DFT results

Task: estimate the HSE06 on r2SCAN geometries result for a Zn atom (bonded to 4 O at 1.91 to 2.04 Å) (the higher in coupling of 2 such) in amorphous ternary oxide containing indium and zinc in a mole ratio of 1 to 5 (no defects, quench #4) (remark: such values missed their lab check; a learned potential made the glass).
Answer: ⁶⁷Zn C_Q 23.7 MHz

Task: estimate the LAK on r2SCAN geometries result for a Zn atom (neighbours O at 1.94, 1.97 and 2.20 Å; H at 1.61 Å; nearest metal Zn at 2.76 Å; 1.61 Å from the defect) at interstitial H (charge -1; as H on metal; nearest metals Zn at 1.6 Å, In at 1.9 Å, Zn at 2.7 Å, Zn at 3.0 Å and Zn at 3.1 Å) in amorphous ternary oxide containing indium and zinc in a mole ratio of 1 to 3 (remark: such values missed their lab check; a learned potential made the glass; usually not the lowest form at this charge).
Answer: ⁶⁷Zn C_Q 28.3 MHz and quadrupolar asymmetry 0.29

Q: What does r2SCAN meta-GGA give for a Zn atom (bonded to 4 O at 1.89 to 2.21 Å) in amorphous ternary oxide containing gallium and zinc in a mole ratio of 1 to 1 (no defects, quench #4) (remark: such values missed their lab check; a learned potential made the glass)?
A: The ⁶⁷Zn C_Q is -34.3 MHz and the quadrupolar asymmetry is 0.89.

Task: estimate the r2SCAN meta-GGA result for a Zn atom (bonded to 4 O; 3.82 Å from the defect) at interstitial H (charge +1; as a hydroxyl; nearest metals Zn at 2.5 Å, Zn at 2.6 Å, Zn at 2.6 Å, Zn at 2.7 Å and Zn at 2.7 Å) in amorphous ternary oxide containing gallium and zinc in a mole ratio of 1 to 5 (remark: such values missed their lab check; a learned potential made the glass; includes a lasting rearrangement of the glass).
Answer: ⁶⁷Zn C_Q 23.9 MHz and quadrupolar asymmetry 0.21

Q: What does LAK on r2SCAN geometries give for a Zn atom (bonded to 4 O; 3.96 Å from the defect) at an O vacancy (charge 0; the missing O was bonded to 1 In and 2 Zn; nearest metals Zn at 1.6 Å, Zn at 1.7 Å, In at 1.8 Å, Zn at 2.8 Å and In at 3.0 Å) in non-crystalline In–Ga–Zn oxide with [In]:[Ga]:[Zn] = 1:1:4 (remark: such values missed their lab check; a learned potential made the glass)?
A: The ⁶⁷Zn C_Q is -33.6 MHz.

Task: estimate the HSE06 on r2SCAN geometries result for a Zn atom (bonded to 4 O and 1 H; to 4 O without the defect; 1.80 Å from the defect) at an O vacancy with one H 2.5 Å away (charge -1; as H on metal; the missing O was bonded to 1 Ga and 2 Zn; the metals nearest to the vacant site are Zn at 1.3 Å, Ga at 1.7 Å, Ga at 2.8 Å, Zn at 2.9 Å and Zn at 3.4 Å) in non-crystalline In–Ga–Zn oxide with [In]:[Ga]:[Zn] = 1:3:6 (remark: such values missed their lab check; a learned potential made the glass; metals trap two of the electrons, and in HSE06 such forms are almost never as stable as charge +1).
Answer: ⁶⁷Zn C_Q -8.7 MHz

Task: estimate the r2SCAN meta-GGA result for a Zn atom (bonded to 4 O at 1.90 to 2.04 Å) in amorphous ternary oxide containing gallium and zinc in a mole ratio of 1 to 2 (no defects, quench #4) (remark: such values missed their lab check; a learned potential made the glass; the sign means little, as η is near 1).
Answer: ⁶⁷Zn C_Q 24.1 MHz and quadrupolar asymmetry 0.90

Task: estimate the HSE06 on r2SCAN geometries result for a Zn atom (with a share of the trapped electrons; neighbours O at 1.92 and 1.99 Å; nearest metal Zn at 2.43 Å; 4.69 Å from the defect) at interstitial H (charge -1; as a hydroxyl; nearest metals Zn at 2.5 Å, Zn at 2.5 Å, In at 2.7 Å, In at 2.9 Å and Zn at 3.0 Å) in amorphous ternary oxide containing indium and zinc in a mole ratio of 1 to 2 (remark: such values missed their lab check; a learned potential made the glass; it may ionize in a larger cell; metals trap two of the electrons, and in HSE06 such forms are almost never as stable as charge +1; includes a lasting rearrangement of the glass).
Answer: ⁶⁷Zn C_Q 42.4 MHz and quadrupolar asymmetry 0.74

Task: estimate the LAK on r2SCAN geometries result for a Zn atom (bonded to 4 O; 2.55 Å from the defect) at an O vacancy with one H 2.2 Å away (charge -1; as H on metal; the missing O was bonded to 1 In, 1 Ga and 1 Zn; the metals nearest to the vacant site are In at 1.6 Å, Ga at 1.7 Å, Zn at 2.5 Å, Zn at 2.7 Å and Ga at 3.7 Å) in amorphous InGaZnO4 (remark: such values missed their lab check; a learned potential made the glass; metals trap two of the electrons, and in HSE06 such forms are almost never as stable as charge +1).
Answer: ⁶⁷Zn C_Q 35.1 MHz

Q: What does HSE06 on r2SCAN geometries give for a Zn atom (bonded to 4 O at 1.90 to 2.00 Å) in amorphous In-Zn oxide (In:Zn = 1:1) (defect-free, quenched sample 6) (remark: such values missed their lab check; a learned potential made the glass)?
A: The ⁶⁷Zn C_Q is 17.8 MHz.

Task: estimate the LAK on r2SCAN geometries result for a Zn atom (bonded to 4 O; 3.29 Å from the defect) at interstitial H (charge -1; as a hydroxyl; nearest metals Zn at 2.5 Å, Zn at 2.5 Å, Zn at 2.7 Å, Ga at 2.8 Å and In at 3.1 Å) in amorphous In-Ga-Zn oxide (In:Ga:Zn = 1:1:2) (remark: such values missed their lab check; a learned potential made the glass; it may ionize in a larger cell; metals trap two of the electrons, and in HSE06 such forms are almost never as stable as charge +1; includes a lasting rearrangement of the glass; the sign means little, as η is near 1).
Answer: ⁶⁷Zn C_Q -14.1 MHz

Task: estimate the LAK on r2SCAN geometries result for a Zn atom (bonded to 5 O; to 4 O without the defect; 2.53 Å from the defect) at interstitial H (charge -1; as a hydroxyl; nearest metals Zn at 2.5 Å, In at 2.6 Å, In at 2.6 Å, In at 2.7 Å and In at 3.1 Å) in amorphous In-Zn oxide (In:Zn = 5:1) (remark: such values missed their lab check; a learned potential made the glass; it may ionize in a larger cell; metals trap two of the electrons, and in HSE06 such forms are almost never as stable as charge +1; includes a lasting rearrangement of the glass).
Answer: ⁶⁷Zn C_Q 8.3 MHz

Task: estimate the HSE06 on r2SCAN geometries result for a Zn atom (bonded to 4 O; 2.69 Å from the defect) at interstitial H (charge -1; as a hydroxyl; nearest metals Zn at 2.4 Å, Zn at 2.7 Å, In at 2.7 Å, In at 2.9 Å and In at 2.9 Å) in amorphous In-Ga-Zn oxide (In:Ga:Zn = 3:1:1) (remark: such values missed their lab check; a learned potential made the glass; metals trap two of the electrons, and in HSE06 such forms are almost never as stable as charge +1; includes a lasting rearrangement of the glass).
Answer: ⁶⁷Zn C_Q -15.7 MHz

Q: What does HSE06 on r2SCAN geometries give for a Zn atom (bonded to 4 O at 1.85 to 2.09 Å) in non-crystalline In–Ga–Zn oxide with [In]:[Ga]:[Zn] = 2:1:3 (no defects, quench #5) (remark: such values missed their lab check; a learned potential made the glass)?
A: The ⁶⁷Zn C_Q is -33.3 MHz.

Task: estimate the LAK on r2SCAN geometries result for a Zn atom (neighbours O at 1.95, 1.95, 2.01 and 2.08 Å; nearest metal Zn at 3.18 Å; 2.48 Å from the defect) at interstitial H (charge +1; as a hydroxyl; nearest metals Zn at 2.5 Å, Zn at 2.5 Å, Ga at 2.5 Å, In at 2.7 Å and In at 3.2 Å) in amorphous In-Ga-Zn oxide (In:Ga:Zn = 2:1:2) (remark: such values missed their lab check; a learned potential made the glass).
Answer: ⁶⁷Zn C_Q -22.6 MHz and quadrupolar asymmetry 0.41

Task: estimate the LAK on r2SCAN geometries result for a Zn atom (bonded to 4 O; 2.81 Å from the defect) at an O vacancy with one H 2.6 Å away (charge -1; as H on metal; the missing O was bonded to 1 Ga and 3 Zn; the metals nearest to the vacant site are Ga at 1.5 Å, Zn at 1.7 Å, Zn at 1.8 Å, Zn at 3.0 Å and Ga at 3.3 Å) in non-crystalline In–Ga–Zn oxide with [In]:[Ga]:[Zn] = 1:3:2 (remark: such values missed their lab check; a learned potential made the glass; metals trap two of the electrons, and in HSE06 such forms are almost never as stable as charge +1).
Answer: ⁶⁷Zn C_Q 40.2 MHz